## Ga4IrLa2Rh3 (P-4m2)
DFT (r2SCAN) results
bare plasma frequency ωpl: 3.70 eV
RMS Fermi velocity: 4.74 ×10⁵ m/s
ρλ: 17.6 ×10⁻¹⁶ Ω m²
lowest plasma frequency ωp: 2.74 eV
highest plasma frequency ωp in any direction: 4.10 eV
product of resistivity and electron mean free path along the most favourable axis: 14.4 ×10⁻¹⁶ Ω m²

## CoPd2Sc3 (P4/mmm)
DFT (r2SCAN) results
bare plasma frequency ωpl: 4.48 eV
RMS Fermi velocity: 5.49 ×10⁵ m/s
ρλ: 14.3 ×10⁻¹⁶ Ω m²
lowest plasma frequency ωp: 2.11 eV
highest plasma frequency ωp in any direction: 5.28 eV
product of resistivity and electron mean free path along the most favourable axis: 10.6 ×10⁻¹⁶ Ω m²

## GeNdRu (P4/nmm)
DFT (r2SCAN) results
bare plasma frequency ωpl: 3.16 eV
RMS Fermi velocity: 3.11 ×10⁵ m/s
ρλ: 16.4 ×10⁻¹⁶ Ω m²
lowest plasma frequency ωp: 3.06 eV
highest plasma frequency ωp in any direction: 3.35 eV
product of resistivity and electron mean free path along the most favourable axis: 15.9 ×10⁻¹⁶ Ω m²

## Pt4Sc3Y2 (P2_1/c)
DFT (r2SCAN) results
bare plasma frequency ωpl: 2.20 eV
RMS Fermi velocity: 2.36 ×10⁵ m/s
ρλ: 26.6 ×10⁻¹⁶ Ω m²
lowest plasma frequency ωp: 1.98 eV
highest plasma frequency ωp in any direction: 2.39 eV
product of resistivity and electron mean free path along the most favourable axis: 24.7 ×10⁻¹⁶ Ω m²

## Hf3Ir2Mn (P4/mmm)
DFT (r2SCAN) results
bare plasma frequency ωpl: 5.09 eV
RMS Fermi velocity: 6.58 ×10⁵ m/s
ρλ: 12.7 ×10⁻¹⁶ Ω m²
lowest plasma frequency ωp: 3.27 eV
highest plasma frequency ωp in any direction: 5.79 eV
product of resistivity and electron mean free path along the most favourable axis: 10.0 ×10⁻¹⁶ Ω m²

## CrB-type BTa
DFT (r2SCAN) results
bare plasma frequency ωpl: 5.12 eV
RMS Fermi velocity: 7.52 ×10⁵ m/s
ρλ: 14.6 ×10⁻¹⁶ Ω m²
lowest plasma frequency ωp: 4.40 eV
highest plasma frequency ωp in any direction: 5.48 eV
product of resistivity and electron mean free path along the most favourable axis: 12.9 ×10⁻¹⁶ Ω m²

## Ag2BaIn4Pt (R-3m)
DFT (r2SCAN) results
bare plasma frequency ωpl: 5.01 eV
RMS Fermi velocity: 7.90 ×10⁵ m/s
ρλ: 16.5 ×10⁻¹⁶ Ω m²
lowest plasma frequency ωp: 1.99 eV
highest plasma frequency ωp in any direction: 5.98 eV
product of resistivity and electron mean free path along the most favourable axis: 12.0 ×10⁻¹⁶ Ω m²

## Mn2MoPt9 (P4/mmm)
DFT (r2SCAN) results
bare plasma frequency ωpl: 3.99 eV
RMS Fermi velocity: 3.69 ×10⁵ m/s
ρλ: 12.9 ×10⁻¹⁶ Ω m²
lowest plasma frequency ωp: 2.67 eV
highest plasma frequency ωp in any direction: 4.51 eV
product of resistivity and electron mean free path along the most favourable axis: 10.3 ×10⁻¹⁶ Ω m²

## AgMg5Zn2 (I4/mcm)
DFT (r2SCAN) results
bare plasma frequency ωpl: 5.29 eV
RMS Fermi velocity: 8.69 ×10⁵ m/s
ρλ: 16.1 ×10⁻¹⁶ Ω m²
lowest plasma frequency ωp: 5.19 eV
highest plasma frequency ωp in any direction: 5.49 eV
product of resistivity and electron mean free path along the most favourable axis: 15.4 ×10⁻¹⁶ Ω m²

## MnNi3Zn2 (P4/mmm)
DFT (r2SCAN) results
bare plasma frequency ωpl: 5.68 eV
RMS Fermi velocity: 6.47 ×10⁵ m/s
ρλ: 11.4 ×10⁻¹⁶ Ω m²
lowest plasma frequency ωp: 5.63 eV
highest plasma frequency ωp in any direction: 5.70 eV
product of resistivity and electron mean free path along the most favourable axis: 10.8 ×10⁻¹⁶ Ω m²

## Ba2NiPd (R3m)
r2SCAN+rVV10 results
bare plasma frequency ωpl: 2.17 eV
RMS Fermi velocity: 3.23 ×10⁵ m/s
ρλ: 41.6 ×10⁻¹⁶ Ω m²
lowest plasma frequency ωp: 1.98 eV
highest plasma frequency ωp in any direction: 2.49 eV
product of resistivity and electron mean free path along the most favourable axis: 37.8 ×10⁻¹⁶ Ω m²

## Mg2IrZn (Cmcm)
DFT (r2SCAN) results
bare plasma frequency ωpl: 4.33 eV
RMS Fermi velocity: 5.97 ×10⁵ m/s
ρλ: 16.6 ×10⁻¹⁶ Ω m²
lowest plasma frequency ωp: 3.12 eV
highest plasma frequency ωp in any direction: 5.04 eV
product of resistivity and electron mean free path along the most favourable axis: 12.5 ×10⁻¹⁶ Ω m²

## FeO6SnSr2 (P4/mmm)
r2SCAN+U results
bare plasma frequency ωpl: 2.15 eV
RMS Fermi velocity: 5.68 ×10⁵ m/s
ρλ: 61.8 ×10⁻¹⁶ Ω m²
lowest plasma frequency ωp: 0.44 eV
highest plasma frequency ωp in any direction: 2.61 eV
product of resistivity and electron mean free path along the most favourable axis: 41.9 ×10⁻¹⁶ Ω m²

## InMnNiPt (F-43m)
DFT (r2SCAN) results
bare plasma frequency ωpl: 6.65 eV
RMS Fermi velocity: 6.52 ×10⁵ m/s
ρλ: 8.27 ×10⁻¹⁶ Ω m²
degree of spin polarization of the current: 45 %

## Al7Zn2 (P-31m)
DFT (r2SCAN) results
bare plasma frequency ωpl: 10.84 eV
RMS Fermi velocity: 14.3 ×10⁵ m/s
ρλ: 6.25 ×10⁻¹⁶ Ω m²
lowest plasma frequency ωp: 10.74 eV
highest plasma frequency ωp in any direction: 10.89 eV
product of resistivity and electron mean free path along the most favourable axis: 6.20 ×10⁻¹⁶ Ω m²

## La2Pt6ZnP (Pmmn)
DFT (r2SCAN) results
bare plasma frequency ωpl: 3.04 eV
RMS Fermi velocity: 3.59 ×10⁵ m/s
ρλ: 21.0 ×10⁻¹⁶ Ω m²
lowest plasma frequency ωp: 2.81 eV
highest plasma frequency ωp in any direction: 3.21 eV
product of resistivity and electron mean free path along the most favourable axis: 20.1 ×10⁻¹⁶ Ω m²

## GaGeSr2 (P2_1/m)
DFT (r2SCAN) results
bare plasma frequency ωpl: 2.11 eV
RMS Fermi velocity: 3.21 ×10⁵ m/s
ρλ: 38.1 ×10⁻¹⁶ Ω m²
lowest plasma frequency ωp: 1.16 eV
highest plasma frequency ωp in any direction: 2.67 eV
product of resistivity and electron mean free path along the most favourable axis: 24.8 ×10⁻¹⁶ Ω m²

## LaNiRu (Imma)
DFT (r2SCAN) results
bare plasma frequency ωpl: 3.68 eV
RMS Fermi velocity: 3.61 ×10⁵ m/s
ρλ: 14.4 ×10⁻¹⁶ Ω m²
lowest plasma frequency ωp: 2.37 eV
highest plasma frequency ωp in any direction: 5.29 eV
product of resistivity and electron mean free path along the most favourable axis: 7.77 ×10⁻¹⁶ Ω m²

## GdZn3 (Cmcm)
DFT (r2SCAN) results
bare plasma frequency ωpl: 4.17 eV
RMS Fermi velocity: 4.74 ×10⁵ m/s
ρλ: 15.4 ×10⁻¹⁶ Ω m²
lowest plasma frequency ωp: 4.02 eV
highest plasma frequency ωp in any direction: 4.31 eV
product of resistivity and electron mean free path along the most favourable axis: 14.8 ×10⁻¹⁶ Ω m²

## AgAu5Ga2 (Immm)
DFT (r2SCAN) results
bare plasma frequency ωpl: 6.89 eV
RMS Fermi velocity: 10.5 ×10⁵ m/s
ρλ: 11.5 ×10⁻¹⁶ Ω m²
lowest plasma frequency ωp: 6.09 eV
highest plasma frequency ωp in any direction: 7.38 eV
product of resistivity and electron mean free path along the most favourable axis: 10.0 ×10⁻¹⁶ Ω m²

## AsCoHfZr (P2_1/m)
DFT (r2SCAN) results
bare plasma frequency ωpl: 2.42 eV
RMS Fermi velocity: 2.61 ×10⁵ m/s
ρλ: 23.4 ×10⁻¹⁶ Ω m²
lowest plasma frequency ωp: 2.14 eV
highest plasma frequency ωp in any direction: 2.67 eV
product of resistivity and electron mean free path along the most favourable axis: 19.9 ×10⁻¹⁶ Ω m²

## Ag3PdY4 (P4/mmm)
DFT (r2SCAN) results
bare plasma frequency ωpl: 5.01 eV
RMS Fermi velocity: 5.93 ×10⁵ m/s
ρλ: 12.1 ×10⁻¹⁶ Ω m²
lowest plasma frequency ωp: 4.87 eV
highest plasma frequency ωp in any direction: 5.08 eV
product of resistivity and electron mean free path along the most favourable axis: 11.4 ×10⁻¹⁶ Ω m²

## Cu4Hf3Si2 (P-62m)
DFT (r2SCAN) results
bare plasma frequency ωpl: 2.47 eV
RMS Fermi velocity: 3.14 ×10⁵ m/s
ρλ: 27.2 ×10⁻¹⁶ Ω m²
lowest plasma frequency ωp: 2.45 eV
highest plasma frequency ωp in any direction: 2.51 eV
product of resistivity and electron mean free path along the most favourable axis: 26.6 ×10⁻¹⁶ Ω m²

## BBr2Zr2 (R-3m)
r2SCAN+rVV10 results
bare plasma frequency ωpl: 3.58 eV
RMS Fermi velocity: 6.51 ×10⁵ m/s
ρλ: 25.0 ×10⁻¹⁶ Ω m²
lowest plasma frequency ωp: 0.56 eV
highest plasma frequency ωp in any direction: 4.37 eV
product of resistivity and electron mean free path along the most favourable axis: 16.8 ×10⁻¹⁶ Ω m²